- film of KBiS2(11-20) [R-3m] on KLaTe2(10-11) [R-3m]: r²SCAN+rVV10 ideal work of separation 0.46 J/m2, minimum interfacial distance 2.80 Å, interface dipole -0.34 eV
- film of CdGeAs2(100) [I-42d] on SrTa4O11(11-20) [P6322]: r²SCAN+rVV10 minimum interfacial distance 1.79 Å
- GaAs(110)–Zr interface: DFT-r2SCAN energy per unit interface area -1.57 J/m2
- In0.25Al0.75As/InP on InP(001): HSE06 + SOC conduction-band edge of InP above that of In0.25Al0.75As -0.509 eV, valence-band edge of In0.25Al0.75As above that of InP 0.140 eV, theoretical bandgap of In0.25Al0.75As 1.753 eV, theoretical bandgap of InP 1.384 eV
- interface between epitaxial CaF2 and Si(111): r²SCAN with dielectric-dependent hybrid r²SCAN band edges (remark: doubtful; this method failed its lab check) CBM of CaF2 above the VBM of Si 3.35 eV
- Ge/Si0.53125Ge0.34375Sn0.125 interface grown on Ge(001): HSE06 + SOC valence-band edge of Ge above that of Si0.53125Ge0.34375Sn0.125 0.236 eV, theoretical bandgap of Ge 0.716 eV
- Si(111)–Gd3Si5 interface, with segregated As: r²SCAN with HSE06 band edges (remark: this method failed its lab check; 4f levels left out) n-type Schottky barrier height 0.19 eV, p-type Schottky barrier height 0.93 eV
- Cu(111) on top of LaScO3(100): r²SCAN+rVV10 (remark: this method failed a lab check: a work of adhesion's change between two substrates) ideal work of separation 1.19 J/m2, adhesion energy Wad (capped at twice the metal's surface energy) 1.19 J/m2, wetting angle θ 111 degrees
- film of Ba2ZnSb2(110) [Ibam] on InPO4(010) [Cmcm]: r²SCAN+rVV10 ideal work of separation 1.29 J/m2, minimum interfacial distance 2.54 Å, interface dipole -3.43 eV
- Sb(0001) on top of La-terminated La2SiO5(010): r²SCAN+rVV10 with HSE06 band edges n-type Schottky barrier height 2.96 eV
- interface between amorphous AlLaO3 and Si: r²SCAN with hybrid band edges (remark: a learned potential made the glass; this method failed its lab check) electron barrier height 2.124 eV, hole barrier height 2.901 eV [lab value: the interface of Si with LaAlO3: valence band offset 3.2 eV (in size, film, XPS); the interface of Si with LaAlO3 (amorphous): conduction band offset 1.8 eV (LaAlO3's edge is the higher, derived from valence band offset with 6.2 eV gap)]
- Ia-3 Dy2O3(110) on Pnna GeAsSe(001): r²SCAN+rVV10 with HSE06 band edges (remark: 4f levels left out) valence-band edge of Dy2O3 above that of GeAsSe -0.21 eV, conduction-band edge of Dy2O3 above that of GeAsSe 3.00 eV
- amorphous HfO2/Mo3V interface: DFT-r2SCAN (remark: a learned potential made the glass; this method failed a lab check: effective work function on HfO₂) Φm,eff 3.818 eV
- film of Re(10-10) [P63/mmc] on RbLaS2(10-14) [R-3m]: r²SCAN+rVV10 minimum interfacial distance 2.40 Å, interface dipole 2.39 eV
- Ba5Ta4O15(0001) [P-3m1]/LaYO3(110) [Pnma] heterostructure: r²SCAN+rVV10 with HSE06 band edges valence-band edge of Ba5Ta4O15 above that of LaYO3 -1.03 eV, conduction-band edge of Ba5Ta4O15 above that of LaYO3 -3.04 eV
- S in place of Si at the interface of SiO2 on Si(110), abrupt model, 0.8×10¹⁴ per cm²: DFT-r2SCAN (remark: another sort of site lies lower; an idealized interface; this method failed its lab check) E_seg (from bulk Si) -1.76 eV, upward shift of the SiO2 band edges relative to silicon caused by the dopant -0.26 eV